Simulation summary

GGA-PBEsol gives a neutral interstitial Li atom in Cs₄Au₂AsBi (Amm2) (32-site supercell, all Δμ = 0 relative to the elemental phases) (remark: doubtful) a formation enthalpy of 0.9 eV.
r²SCAN gives the (100) face of Pd₃Te₂ (Cmcm) (slab thickness = 7.8 Å) an E_surf of 0.6 J/m2.
HSE gives a neutral missing In atom in Zr₅In₃ (P6₃/mcm) (supercell size: 32 atoms, chemical potential limit: In-rich) (remark: doubtful: it includes the strain energy of another functional's geometry) a formation enthalpy of 3.1 eV.
GGA-PBEsol gives the (112̄0) face of AgCrTe₂ (R3̄m) (slab thickness = 3.9 Å) a spin polarization P close to the Fermi level of 100 % and a highest spin magnetic moment among all atomic sites of 3.097 μ_B.
SevenNet-l3i5+D3(BJ) (machine-learned potential) predicts that a neutral missing Cs atom (next to 7 Au) in Cs₄Au₃Ag (Pmm2) (32-site supercell, all Δμ = 0 relative to the elemental phases) (remark: doubtful: it relaxed to a cell whose proportions differ from the given one's by over 8%) has a formation enthalpy of 0.9 eV.
OFR2 gives Mg at the Na position (next to 8 Na) in Na₅Li₃ (Im3̄m) (1 of 20 replaced) (remark: doubtful: the cell isn't fully relaxed) a density of electronic states g(E) within roughly 0.4 eV on either side of the Fermi level of 0.497 states/eV per atom.
GGA-PBEsol gives Li₂Nb₂Se₃S (P3m1) a V/N of 17 Å³ per atom.
HSE predicts that a neutral missing P atom (next to 4 In) in In₅AlP₂As₄ (P3m1) (48 atoms/cell) has a computed energy gap between occupied and unoccupied states of 0.000 eV.
r²SCAN gives InGa₃PAs₃ (R3m) a formation enthalpy of -0.4 eV atom⁻¹.
GGA-PBEsol gives HfOsAs (P6̄2m) a computed Eg of 0.0 eV. When HfOsAs (P-62m) is measured, the band gap is 0 eV (C22 (Fe2P type), a metal, no gap).
r²SCAN-L gives WNiGe (Pnma) (remark: doubtful: it includes the strain energy of another functional's geometry) a formation enthalpy of 0.0 eV atom⁻¹.
MS0 gives neutral antisite Cr on the Al sublattice in CrAl (Fd3̄m) (32 atoms/cell) (remark: doubtful) a net spin magnetic moment per cell of 3.002 μ_B and a highest spin magnetic moment among all atomic sites of 3.077 μ_B.
HSE gives the (112̄0) face of SrLaAg₂Ge₂ (P3̄m1) (slab thickness = 4.5 Å) (remark: doubtful) a density of electronic states g(E) within roughly 0.2 eV on either side of the Fermi level of 0.580 states/eV per atom.
GGA-PBEsol predicts that Ti6Ir7Al16 (Fm-3m) has a density of electronic states g(E) within roughly 0.4 eV on either side of the Fermi level of 0.551 states/eV per atom.
r²SCAN+rVV10 predicts that Ti at the Ge position in GeAs₂Te₄ (R3̄m) (1 of 4 replaced) (remark: doubtful: the moment doesn't fit the electron count, so bands are partly filled on this k-mesh) has a computed energy gap between occupied and unoccupied states of 0.000 eV and a computed widest gap in the density of states around EF of 0.356 eV.
r²SCAN gives the (112̄0) face of Ca₂AgAuAs₂ (P6̄m2) (slab thickness = 6.6 Å) an E_surf of 0.9 J/m2.